isolated Au(ads) on biaxially strained Cu(100) (ε = −3%, compressive) by transition-state theory on RPBE with r²SCAN+rVV10's prefactor (remark: not checked against measurements; the prefactor is assumed, and may be tenfold off) => Γex per path for adatom exchange with a surface atom at 25 °C 0.00018 s⁻¹, Γex per path for adatom exchange with a surface atom at 100 °C 0.30 s⁻¹, Γex per path for adatom exchange with a surface atom at 250 °C 1400 s⁻¹, Γex per path for adatom exchange with a surface atom at 400 °C 150000 s⁻¹
a single Ag adatom on Ag(110) by transition-state theory on PBEsol with r²SCAN+rVV10's prefactor (remark: the same calculation in r2SCAN+rVV10 missed its lab check on barriers; the prefactor is assumed, and may be tenfold off) => Γex per path for adatom exchange with a surface atom at 25 °C 2.6e+06 s⁻¹, Γex per path for adatom exchange with a surface atom at 100 °C 3.8e+07 s⁻¹, Γex per path for adatom exchange with a surface atom at 250 °C 8.2e+08 s⁻¹, Γex per path for adatom exchange with a surface atom at 400 °C 4.5e+09 s⁻¹
Co adatom on Mo(211) by transition-state theory on RPBE with r²SCAN+rVV10's prefactor (remark: the same calculation in r2SCAN+rVV10 missed its lab check on barriers; functionals disagree on its spin; the prefactor is assumed, and may be tenfold off) => Γex per path for adatom exchange with a surface atom at 25 °C 4.3e-11 s⁻¹, Γex per path for adatom exchange with a surface atom at 100 °C 1.6e-06 s⁻¹, Γex per path for adatom exchange with a surface atom at 250 °C 0.25 s⁻¹, Γex per path for adatom exchange with a surface atom at 400 °C 190 s⁻¹
a single Si adatom on Pd(100) by transition-state theory on PBEsol (remark: the same calculation in r2SCAN+rVV10 missed its lab check on barriers; the prefactor is assumed, and may be tenfold off) => Γex per path for adatom exchange with a surface atom at 25 °C 1400 s⁻¹, Γex per path for adatom exchange with a surface atom at 100 °C 130000 s⁻¹, Γex per path for adatom exchange with a surface atom at 250 °C 2.2e+07 s⁻¹, Γex per path for adatom exchange with a surface atom at 400 °C 3.9e+08 s⁻¹
single Mo atom adsorbed on a pseudomorphic Co bilayer on Rh(111) by transition-state theory on PBEsol (remark: not checked against measurements; a lower route may have been missed; it's partly embedded in the top layer; functionals disagree on its spin; the added element's arrangement is assumed; the prefactor is assumed, and may be tenfold off) => Γex per path for adatom exchange with a surface atom at 25 °C 920 s⁻¹, Γex per path for adatom exchange with a surface atom at 100 °C 79000 s⁻¹, Γex per path for adatom exchange with a surface atom at 250 °C 1.3e+07 s⁻¹, Γex per path for adatom exchange with a surface atom at 400 °C 2.2e+08 s⁻¹
a single W adatom on Al(111) with Ti in a quarter of its top layer by transition-state theory on RPBE with r²SCAN+rVV10's prefactor (remark: not checked against measurements; the added element's arrangement is assumed; the prefactor is assumed, and may be tenfold off) => Γex per path for adatom exchange with a surface atom at 25 °C 1.1e-06 s⁻¹, Γex per path for adatom exchange with a surface atom at 100 °C 0.0059 s⁻¹, Γex per path for adatom exchange with a surface atom at 250 °C 110 s⁻¹, Γex per path for adatom exchange with a surface atom at 400 °C 25000 s⁻¹